Within r²SCAN, the (10-12) surface of Zr5Sn3N [P63/mcm] is found to have a vacuum work function of 3.98 eV.